First-principles data

Compound	Symmetry	Case	Theory	Remark	Zr-91 spin-dipolar hyperfine constant A_dip (A∥ = A_iso + 2A_dip) [MHz]
monoclinic ZrO2	P21/c	Nb on Zr's site, charge 0, spin 1/2, about C1 symmetry, nucleus: Zr with 7 O at 2.05 to 2.28 Å, 3.43 Å from the atom with the most spin	PBEsol on HSE06 geometries	hardly checked against measurements for such a metal; the isotropic part lacks core polarization	-0.69